DFT results

r2SCAN predicts that Sc$_{3}$Rh$_{5}$ (Cmmm, #65) has a reflectance (450 nm) of 48 %, a reflectance (550 nm) of 52 %, a reflectance (633 nm) of 55 % and a reflectance (650 nm) of 55 %.